An O atom (of a hydroxyl; neighbours Zn at 2.02 Å (which has 5 O), In at 2.33 Å (5 O), In at 2.33 Å (5 O); H at 0.991 Å; 0.99 Å from the defect) at interstitial H (charge -1; as a hydroxyl; nearest metals Zn at 2.5 Å, In at 2.7 Å, In at 2.8 Å, In at 3.0 Å and Zn at 3.1 Å) in amorphous In-Ga-Zn-O (In:Ga:Zn = 2:1:2) was studied in HSE06 ΔSCF on r2SCAN geometries (remark: a learned potential made the glass; metals trap two of the electrons, and in HSE06 such forms are almost never as stable as charge +1; includes a lasting rearrangement of the glass; without the cell's charged background, about 0.2 eV higher per unit of positive charge), where its O 1s BE shift vs. mean O BE of the defect-free film equals 0.58 eV.

Within r2SCAN ΔSCF, an O atom (neighbours Ga at 1.83 Å (which has 4 O), Ga at 1.89 Å (3 O), Zn at 1.98 Å (4 O); 2.81 Å from the defect) at interstitial H (charge -1; as H on metal; nearest metals Ga at 1.6 Å, Zn at 2.9 Å, Zn at 3.1 Å, Ga at 3.2 Å and Zn at 3.4 Å) in gallium zinc oxide (amorphous, 1 Ga per 2 Zn) (remark: not checked against measurements; a learned potential made the glass; usually not the lowest form at this charge; without the cell's charged background, about 0.2 eV higher per unit of positive charge) is found to have an O 1s BE shift vs. mean O BE of the defect-free film of 0.07 eV.

An O atom (bonded to 3 Al at 1.77 to 1.86 Å; 3.1 Å from the defect's centre; 3.0 Å into the amorphous Al2O3 from the interface at the Si face (0001) of 4H-SiC) at an O vacancy (charge +2; 2.9 Å into the amorphous Al2O3 from the interface at the Si face (0001) of 4H-SiC) in a stack of 4H-SiC(0001) with an overlayer of Al₂O₃ was studied in r2SCAN ΔSCF on HSE06 geometries (remark: atoms' shifts narrowly missed their lab check; one small model of the interface; includes a wider rearrangement of the stack; atoms move off their sites), where its ΔBE(O 1s) vs. the interior mean of defect-free amorphous Al₂O₃ equals 0.66 eV.

An added O atom (bonded to 1 Hf at 2.07 Å and 4 Ta at 2.16 to 2.64 Å; 0.9 Å outside the electrode's outer plane) at O on N's site (0.9 Å outside the electrode's outer plane) in a stack of TaN(001)/a-HfO₂/TaN(001) stack with 4.8 extra O atoms per nm² was studied in PBEsol ΔSCF on r2SCAN geometries (remark: atoms' shifts narrowly missed their lab check; one small model of the interface; the stack has a lower, rebuilt form; the shift's zero is unsure by a few tenths of an eV), where its O 1s CLS vs. the mean BE 3–5.5 Å from the metal in defect-free a-HfO₂ equals 0.20 eV, its O 1s ΔBE, initial-state part (ref. mean line 3–5.5 Å from the metal in defect-free a-HfO₂) equals 0.93 eV and its final-state term of ΔEB(O 1s) relative to the mean EB at 3–5.5 Å from the metal in defect-free amorphous HfO₂ equals -0.73 eV.

Within PBEsol ΔSCF on HSE06 geometries, an O atom (bonded to 1 Si at 1.60 Å and 2 Hf at 2.24 to 2.27 Å; 3.6 Å from the defect's centre; at the interface) at interstitial H (charge +1; 3.3 Å into the amorphous SiO2 from the interface) in a stack of m-HfO₂(001) on a-SiO₂ (remark: atoms' shifts narrowly missed their lab check; one small model of the interface) is found to have a ΔBE (O 1s, same atom, with defect minus without) of 0.78 eV, an initial-state term of ΔEB(O 1s) relative to the same atom in the defect-free model of 0.68 eV and an O 1s chemical shift due to final-state effects, relative to the same atom in the defect-free system of 0.10 eV.

The O atom (of those within 4 Å) whose 1s level changes most at an O vacancy holding two H (charge 0) in amorphous form of Ga₂O₃ was studied in r2SCAN ΔSCF (remark: not checked against measurements; a learned potential made the glass), where its O 1s BE shift vs. the defect-free film's O mean (average of 8 sites) equals -0.22 eV, its O 1s binding energy minus its mean over O atoms in the defect-free film, lowest of 8 sites equals -0.95 eV, its O 1s binding energy minus its mean over O atoms in the defect-free film, highest of 8 sites equals 0.95 eV and its 1σ of the O 1s CLS (N = 8 sites) equals 0.62 eV.

Within LAK ΔSCF on r2SCAN geometries, an O atom (bonded to 2 Zr at 2.17 to 2.28 Å, 1 Hf at 2.21 Å and 1 La at 2.54 Å; bonded to the added La; 4.0 Å into the orthorhombic Hf0.5Zr0.5O2 from the electrode's outer plane that the polarization points towards) at La on Hf's site (2.4 Å into the orthorhombic Hf0.5Zr0.5O2 from the electrode's outer plane that the polarization points towards) in a stack of o-phase Hf₀.₅Zr₀.₅O₂ with W(001) top and bottom electrodes (remark: atoms' shifts narrowly missed their lab check; one small model of the interface; the shift's zero is unsure by a few tenths of an eV) is found to have an O 1s core-level shift from the average 3–5.5 Å-from-metal line of undefected orthorhombic Hf₀.₅Zr₀.₅O₂ of -0.22 eV.

An O atom (bonded to 1 Zn at 1.95 Å, 1 Ga at 1.97 Å and 1 In at 2.21 Å; 2.9 Å from the defect's centre; 5.4 Å into the amorphous InGaZnO4 from the interface) at interstitial O (charge -2; 6.4 Å into the amorphous InGaZnO4 from the interface) in a stack of amorphous Al₂O₃/amorphous InGaZnO₄ heterostructure was studied in r2SCAN ΔSCF on HSE06 geometries (remark: atoms' shifts narrowly missed their lab check; one small model of the interface; includes a wider rearrangement of the stack), where its ΔBE(O 1s) vs. the interior mean of defect-free amorphous InGaZnO₄ equals -1.01 eV.

An O atom (bonded to 2 Si at 1.59 to 1.60 Å with an angle of 168°; 4.0 Å from the defect's centre; 2.9 Å into the amorphous SiO2 from the interface) at a Si dangling bond (backed by three Si, a model of the Pb1 centre) with added F (charge 0; at the interface) in a stack of nitrided SiO2 on Si(001) was studied in PBEsol ΔSCF on HSE06 geometries (remark: atoms' shifts narrowly missed their lab check; one small model of the interface), where its ΔBE(O 1s) vs. the interior mean of defect-free amorphous SiO₂ equals 0.16 eV, its initial-state contribution to the O 1s core-level shift relative to the mean line position inside defect-free amorphous SiO₂ equals 0.12 eV and its final-state contribution to the O 1s core-level shift relative to the mean line inside defect-free amorphous SiO₂ equals 0.04 eV.

Within HSE06 ΔSCF on r2SCAN+rVV10 geometries, an O atom (bonded to C, and to Si of the surface; accepting an H bond from O) of intact adsorbed MeCHO on amorphous Si₂N₂O surface bearing 1.7 NH₂, 3.4 OH and 3.4 NH nm⁻² (coverage = 0.85/nm2) (remark: not checked against measurements; one small patch, and a learned potential made the glass; the surface is metastable, as it has a lower form; at best metastable, as a reacted form is lower) is found to have a core-level O 1s binding-energy shift (relative to O bonded to C in gaseous MeCHO) of -1.45 eV.

An O atom (bonded to 2 Si at 1.56 to 1.66 Å with an angle of 168°; 2.4 Å from the defect's centre; 3.2 Å into the amorphous SiO2 from the interface at the Ga face (0001) of GaN) at an O vacancy (charge +2; 2.5 Å into the amorphous SiO2 from the interface at the Ga face (0001) of GaN) in a stack of SiO2 on the polar faces of GaN was studied in r2SCAN ΔSCF on HSE06 geometries (remark: atoms' shifts narrowly missed their lab check; one small model of the interface; a bond of the stack has broken; this charge may be bound only by the small cell), where its ΔBE (O 1s, same atom, with defect minus without) equals 2.30 eV.

An O atom (neighbours In at 2.08 Å (which has 5 O), In at 2.09 Å (5 O), Zn at 2.13 Å (3 O), In at 2.45 Å (6 O); 3.12 Å from the defect) at an O vacancy holding two H (charge 0; as two H on metals; the missing O was bonded to 2 In and 2 Zn; nearest metals In at 2.1 Å, Zn at 2.3 Å, In at 2.4 Å, Zn at 2.6 Å and Zn at 3.7 Å) in amorphous In-Ga-Zn-O (In:Ga:Zn = 5:1:3) was studied in r2SCAN ΔSCF (remark: not checked against measurements; a learned potential made the glass), where its O 1s BE shift vs. mean O BE of the defect-free film equals 0.23 eV.

An O atom (bonded to N) of gaseous tricarbonyl(nitrosyl)cobalt (Co(CO)3(NO)) (free molecule) was studied in all-electron r2SCAN ΔSCF on r2SCAN+rVV10 geometries, where its O 1s core-level shift with respect to O bound to 2 H atoms in gaseous H₂O equals 0.30 eV.

An O atom (neighbours Ga at 1.94 Å (which has 5 O), In at 2.05 Å (6 O), In at 2.09 Å (6 O)) in indium gallium oxide (amorphous, 3 In per 1 Ga) (pristine structure from quench run 7) was studied in r2SCAN ΔSCF (remark: not checked against measurements; a learned potential made the glass), where its O 1s BE shift vs. mean O BE of the defect-free film equals -0.29 eV.

An O atom (bonded to 2 Hf at 1.94 to 1.96 Å with an angle of 136°; 2.5 Å from the defect's centre; 7.0 Å into the amorphous HfO2 from the other interface) at an O vacancy (charge +2; 6.6 Å into the amorphous HfO2 from the interface) in a stack of HfO₂ layer on the (001) surface of silicon was studied in r2SCAN ΔSCF on HSE06 geometries (remark: atoms' shifts narrowly missed their lab check; one small model of the interface), where its ΔBE(O 1s) vs. the interior mean of defect-free amorphous HfO₂ equals -0.36 eV.

Within HSE06 ΔSCF on r2SCAN geometries, an O atom (neighbours Zn at 1.95 Å (which has 4 O), Zn at 1.96 Å (4 O), In at 2.10 Å (3 O), In at 2.51 Å (5 O); 2.86 Å from the defect) at an O vacancy (charge 0; the missing O was bonded to 1 In and 2 Zn; nearest metals In at 1.2 Å, Zn at 1.8 Å, Zn at 1.8 Å, In at 3.4 Å and Zn at 3.5 Å) in indium zinc oxide (amorphous, 1 In per 1 Zn) (remark: not checked against measurements; a learned potential made the glass) is found to have an O 1s BE shift vs. mean O BE of the defect-free film of 0.01 eV.

An O atom (in Cl4MoO; bonded to Mo, and to Ta of the surface) of reacted MoOCl4 (split into Cl4Mo (on N and Ta) and O (on Ta)) on adsorbate-free cubic-phase TaN(100) with structural distortion (coverage = 0.65/nm2) was studied in r2SCAN ΔSCF on r2SCAN+rVV10 geometries (remark: not checked against measurements; the thin slab distorts; the surface is metastable, as it has a lower form; the slab is probably too thin, so it may be 0.4 eV off; other products may be lower), where its O 1s BE shift (after adding the work function of the surface without adsorbates, reference: O attached to Mo in MoOCl₄ vapor) equals -5.58 eV, its O 1s BE shift, initial-state part (adsorbate-free surface WF added, reference: O bonded to Mo in gas-phase MoOCl₄) equals -3.42 eV and its O 1s BE shift due to final-state effects, referenced to O bound to Mo in MoOCl₄ vapor (WF of the adsorbate-free surface added to the BE) equals -2.16 eV.

Within r2SCAN ΔSCF on r2SCAN+rVV10 geometries, an O atom (bonded to O, and to 2 Ga of the surface) of intact adsorbed O3 on clean GaAs(110) surface (coverage = 0.74/nm2) (remark: not checked against measurements; at best metastable, as a reacted form is lower; a bond of the surface opens; less sure, as electrons probably drifted into a level that the hole pulls down) is found to have an O 1s binding energy shift relative to O bonded to O in gas-phase O₃ of -5.10 eV and a final-state effect on the oxygen 1s core-level shift from oxygen bonded to another O atom in an isolated O₃ molecule of -4.15 eV.

Within r2SCAN ΔSCF on HSE06 geometries, an O atom (bonded to 2 Ge at 1.73 to 1.80 Å with an angle of 140°; 3.7 Å from the defect's centre; 1.8 Å into the amorphous GeO2 from the interface) at a Ge dangling bond (backed by three Ge) (charge -1; 0.6 Å into the Ge from the interface) in a stack of GeO2 on Ge(001) (remark: atoms' shifts narrowly missed their lab check; one small model of the interface) is found to have a ΔBE(O 1s) vs. the interior mean of defect-free amorphous GeO₂ of -1.07 eV.

An O atom (bonded to 1 Ga at 1.81 Å, 1 Al at 1.83 Å and 1 Mg at 1.94 Å; bonded to the added Mg; 0.3 Å into the amorphous Al2O3 from the interface) at a Ga dangling bond (backed by two As and one O) with Mg in place of the Ga (charge +2; 0.2 Å into the amorphous Al2O3 from the interface) in a stack of Al₂O₃ on GaAs(001) (Ga-term.) was studied in r2SCAN ΔSCF on HSE06 geometries (remark: atoms' shifts narrowly missed their lab check; one small model of the interface; includes a wider rearrangement of the stack; atoms move off their sites; the defect has rebonded away from its first site), where its ΔBE(O 1s) vs. the interior mean of defect-free amorphous Al₂O₃ equals -0.75 eV.

An added O atom (bonded to 5 Ti at 2.09 to 2.23 Å; 2.4 Å into the electrode from the electrode's outer plane) at interstitial O (2.4 Å into the electrode from the electrode's outer plane) in a stack of MIM structure with a monoclinic HfO₂(010) dielectric, TiN(001) electrodes and 7.5 × 10¹⁴ cm⁻² of excess O was studied in LAK ΔSCF on r2SCAN geometries (remark: atoms' shifts narrowly missed their lab check; one small model of the interface; includes a wider rearrangement of the stack; the shift's zero is unsure by a few tenths of an eV; includes this model's interface dipole), where its O 1s XPS chemical shift relative to the average binding energy 3–5.5 Å from the metal electrode in defect-free monoclinic HfO₂(010) equals 0.24 eV.

Within HSE06 ΔSCF, an O atom (bonded to 1 H at 0.98 Å, 1 Ga at 1.87 Å, 1 Zn at 2.22 Å and 1 In at 2.30 Å; bonded to the added H; 2.3 Å into the amorphous InGaZn4O7 from the interface) at a Zn vacancy with added H (charge +2; spin moment 1 μB; 2.5 Å into the amorphous InGaZn4O7 from the interface) in a stack of amorphous HfO2 on amorphous InGaZn4O7 (remark: atoms' shifts narrowly missed their lab check; one small model of the interface; the mean of any spin-split line; includes a wider rearrangement of the stack; atoms move off their sites; the passivant doesn't stay bonded at the defect) is found to have a ΔBE (O 1s, same atom, with defect minus without) of 1.75 eV.

Within LAK ΔSCF on r2SCAN geometries, an O atom (neighbours Zn at 1.97 Å (which has 4 O), In at 2.10 Å (5 O), In at 2.10 Å (5 O), In at 2.38 Å (4 O); 2.32 Å from the defect) at an O vacancy holding two H (charge 0; as two H on metals; the missing O was bonded to 3 In; nearest metals In at 2.1 Å, In at 2.2 Å, In at 2.2 Å, In at 3.0 Å and In at 3.4 Å) in amorphous In-Ga-Zn-O (In:Ga:Zn = 4:1:1) (remark: not checked against measurements; a learned potential made the glass) is found to have an O 1s BE shift vs. mean O BE of the defect-free film of 0.27 eV.

An O atom (bonded to C and Si) of intact adsorbed Si(OEt)4 on ZrO₂(1̄11) (monoclinic, hydroxylated, bridging OH at 4.5 nm⁻²) (coverage = 0.75/nm2) was studied in HSE06 ΔSCF on r2SCAN+rVV10 geometries (remark: not checked against measurements; a bond of the surface opens), where its O 1s binding energy minus that of O attached to C and Si in gas-phase Si(OC2H5)4 equals -0.76 eV.

An O atom (of a hydroxyl; neighbours Zn at 2.03 Å (which has 4 O), Zn at 2.13 Å (5 O), In at 2.19 Å (5 O); H at 1.011 Å; 1.01 Å from the defect) at interstitial H (charge -1; as a hydroxyl; nearest metals Zn at 2.5 Å, Zn at 2.6 Å, Zn at 2.6 Å, Zn at 2.7 Å and In at 2.7 Å) in indium zinc oxide (amorphous, 1 In per 5 Zn) was studied in HSE06 ΔSCF on r2SCAN geometries (remark: a learned potential made the glass; it may ionize in a larger cell; metals trap two of the electrons, and in HSE06 such forms are almost never as stable as charge +1; includes a lasting rearrangement of the glass; without the cell's charged background, about 0.2 eV higher per unit of positive charge), where its O 1s BE shift vs. mean O BE of the defect-free film equals 1.43 eV.

Within PBEsol ΔSCF on HSE06 geometries, an O atom (bonded to 3 Al at 1.80 to 1.81 Å; 2.7 Å from the defect's centre; 0.5 Å into the amorphous Al2O3 from the interface) at interstitial H (charge -1; 1.4 Å into the amorphous SiO2 from the interface) in a stack of amorphous Al₂O₃/amorphous SiO₂ heterostructure (remark: atoms' shifts narrowly missed their lab check; one small model of the interface) is found to have a ΔBE(O 1s) vs. the interior mean of defect-free amorphous Al₂O₃ of -0.01 eV, an initial-state contribution to the O 1s core-level shift relative to the mean line position inside defect-free amorphous Al₂O₃ of -0.13 eV and a final-state contribution to the O 1s core-level shift relative to the mean line inside defect-free amorphous Al₂O₃ of 0.12 eV.

An O atom (in O2S; bonded to S, and to Si of the surface) of reacted SO2 (turned into CH3O2S (with CH3 from the slab, on Si)) on α-cristobalite SiO2(101) with 2.4 OSiMe3 and 2.4 OH per nm² (coverage 0.61 per nm²) was studied in PBEsol ΔSCF on r2SCAN+rVV10 geometries (remark: not checked against measurements; one of several forms of this termination; other products may be lower), where its chemical shift ΔEb of the oxygen 1s binding energy relative to oxygen bonded to sulfur in SO₂ vapour equals -2.92 eV.

Within LAK ΔSCF on r2SCAN geometries, an O atom (neighbours Ga at 1.82 Å (which has 4 O), Ga at 1.88 Å (4 O), Zn at 1.96 Å (3 O); 2.97 Å from the defect) at an O vacancy (charge 0; the missing O was bonded to 1 In and 2 Zn; nearest metals Zn at 1.8 Å, In at 1.8 Å, Zn at 1.8 Å, In at 3.4 Å and In at 3.4 Å) in amorphous In-Ga-Zn-O (In:Ga:Zn = 1:3:2) (remark: not checked against measurements; a learned potential made the glass) is found to have an O 1s BE shift vs. mean O BE of the defect-free film of 0.21 eV.

Within HSE06 ΔSCF on r2SCAN geometries, the (Nb_{Hf}–Sc_{Hf}) defect complex in monoclinic HfO₂ (charge 0, atom: O with 1 Nb at 1.88 Å, 1 Sc at 2.16 Å and 1 Hf at 2.19 Å, 1.9 Å from the defect) (remark: such values missed their lab check) is found to have an O 1s XPS chemical shift vs. the equivalent site in the defect-free crystal of 0.38 eV and an O 1s XPS chemical shift vs. the mean of all oxygen sites in the defect-free crystal of 0.12 eV.

Within LAK ΔSCF on r2SCAN geometries, an O atom (neighbours Ga at 1.89 Å (which has 4 O), Ga at 1.91 Å (5 O), Ga at 2.05 Å (5 O); 2.55 Å from the defect) at an O vacancy (charge +2; the missing O was bonded to 3 Ga and 1 Zn; nearest metals Ga at 1.9 Å, Ga at 2.3 Å, Zn at 2.5 Å, Ga at 2.8 Å and Ga at 3.0 Å) in gallium zinc oxide (amorphous, 5 Ga per 1 Zn) (remark: not checked against measurements; a learned potential made the glass; includes a lasting rearrangement of the glass; without the cell's charged background, about 0.2 eV higher per unit of positive charge) is found to have an O 1s BE shift vs. mean O BE of the defect-free film of 0.58 eV.

An O atom (bonded to 1 Si at 1.61 Å and 1 Zr at 1.98 Å with an angle of 145°; 4.9 Å from the defect's centre; 0.4 Å into the amorphous SiO2 from the SiO2/Hf0.5Zr0.5O2 interface nearest the channel's lower face) at interstitial H (charge -1; 2.2 Å into the amorphous SiO2 from the SiO2/Hf0.5Zr0.5O2 interface nearest the channel's lower face) in a stack of Hf0.5Zr0.5O2/SiO2 on Si(001) was studied in HSE06 ΔSCF (remark: atoms' shifts narrowly missed their lab check; one small model of the interface), where its O 1s XPS peak shift on the binding-energy scale, measured from the mean position inside the defect-free amorphous SiO₂ covering the top of the channel equals -1.63 eV.

Within PBEsol ΔSCF on HSE06 geometries, an O atom (bonded to 2 Si at 1.62 to 1.63 Å with an angle of 132°; 2.6 Å from the defect's centre; 2.2 Å into the amorphous SiO2 from the SiO2/HfO2 interface nearest the channel's upper face) at an O vacancy (charge 0; 1.0 Å into the amorphous SiO2 from the SiO2/HfO2 interface nearest the channel's upper face) in a stack of HfO₂/SiO₂ on a (110)-oriented silicon substrate (remark: atoms' shifts narrowly missed their lab check; one small model of the interface) is found to have a ΔBE (O 1s, same atom, with defect minus without) of -0.58 eV, an initial-state term of ΔEB(O 1s) relative to the same atom in the defect-free model of -0.34 eV and an O 1s chemical shift due to final-state effects, relative to the same atom in the defect-free system of -0.24 eV.